First-principles data

r2SCAN run on ZnSe (F-43m) with Al on 3.12% of the Zn sites (6.9×10²⁰ cm⁻³), periodic array of neutral dopants, at the undoped r2SCAN lattice, no spin-orbit coupling (remark: the same calculation in HSE06 missed its lab check) finished: rise of the absorption edge (undoped host with as many electrons in rigid bands) = 1.286 eV, optical effective mass (undoped host with as many electrons in rigid bands) = 0.390 m_e, unscreened plasma energy (undoped host with as many electrons in rigid bands) = 1.56 eV
r2SCAN run on phosphorus-doped ZnTe (F-43m) with a dopant concentration of 2.8×10²⁰ atoms/cm³ (1.56% of the tellurium replaced), regular array of uncharged dopant atoms, r2SCAN+rVV10-optimized cell of the undoped host, spin-orbit effects omitted (remark: the same calculation in HSE06 missed its lab check) finished: rise of the absorption edge (undoped host with as many holes in rigid bands) = 0.198 eV, optical effective mass (undoped host with as many holes in rigid bands) = 0.509 m_e, unscreened plasma energy (undoped host with as many holes in rigid bands) = 0.868 eV